Simulation summary

Compound, Space group, Case, Functional, Result
cubic Y2IrNi, "Fm-3m, no. 225", "neutral Ir monovacancy, 32-atom cell", mBEEF, electronic density of states near the Fermi level (within about 0.4 eV) 0.553 states/eV per atom
trigonal silicon monotelluride, "P-3m1, no. 164", "sheet, 2 layers", r2SCAN meta-GGA, electronic density of states near the Fermi level (within about 0.2 eV) 0.114 states/eV per atom
Zr3AlC2 MAX phase, -, "Ge dopant on a C site, 6.25% Ge", v2-sregTM, electronic density of states near the Fermi level (within about 0.4 eV) 0.305 states/eV per atom
rhombohedral Ca2PtNi3, "R-3m, no. 166", "neutral C interstitial, 24-atom cell", r2SCAN meta-GGA, electronic density of states near the Fermi level (within about 0.4 eV) 0.649 states/eV per atom